DFT results

Crystal	Space group	Theory	Electronic density of states near the Fermi level (within about 0.4 eV) [states/eV per atom]
rhombohedral Ta3Ti2C5	R-3m	SG4	0.295
tetragonal MgSc2Si2	P4/mbm	HISS	0.245